Calculated properties

Calculations on ilmenite-type lithium metaarsenate with PBEsol yield a lowest optical phonon frequency at Γ (imaginary shown as negative) of 199.9 cm^-1, a direction-averaged optical dielectric constant of 3.617, a n∞ (orientational average) of 1.902 and a birefringence n∥ − n⊥ relative to the optic axis of -0.227.

With GLLB-SC, we obtain for Mo4S7Se [#156] (at 3 gigapascals) a directionally averaged hole effective mass (harmonic mean) of 0.800 m_e.

With r2SCAN, we obtain for MoZrHfN3 [#156] a calculated band gap of 0.0 eV.

With r2SCAN, we obtain for BSb [P63mc] (remark: doubtful: it includes the strain energy of another functional's geometry) an E_f of 0.3 eV per atom.

Calculations on MnFe2Pt2Ni7 [Pmm2] with PBEsol (remark: doubtful: it includes the strain energy of another functional's geometry) yield an E_f of -0.1 eV per atom.

With rSCAN, we obtain for LaSn3 [Pm-3m] (on the lattice of LaPb3) (remark: doubtful) a Fermi-surface average of vF of 5.762 10⁵ m/s.

With PBEsol, we obtain for Tl2CaSi2 [#99] (biaxial ε∥ = -0.5%, (110) plane) an average volume per atom of 28 Å3/atom.

Calculations on Ir3Ti3GeSi2 [#174] (biaxial ε∥ = +1%, (0001) plane) with PBEsol yield an average volume per atom of 15 Å3/atom.

Calculations on Pb5SSe4 [#139] (biaxial ε∥ = -0.75%, (110) plane) with PBEsol yield a strain component in the direction normal to (110) of 0.126 %.

With PBE, we obtain for NbTaSe5 [#6] an E_f of -0.4 eV per atom.

With LDA, we obtain for As4SeS [#156] (remark: doubtful: it includes the strain energy of another functional's geometry) an E_f of 0.0 eV per atom.

With r2SCAN, we obtain for face-centered cubic magnesium metal a D(E) averaged from about 0.2 eV below to about 0.2 eV above EF of 0.426 states/eV per atom, a Fermi-surface average of vF of 11.79 10⁵ m/s, a modulus of rigidity (Hill average) of 16.36 GPa, a Young's modulus (Voigt–Reuss–Hill average) of 43.13 GPa, a single-crystal elastic constant C11 of 48.19 GPa and a single-crystal elastic constant C12 of 35.20 GPa. When Mg (P63/mmc) is measured, the shear modulus is 16.5 GPa (298 K). When Mg (hcp, P63/mmc) is measured, the Young's modulus is 45 GPa (298 K).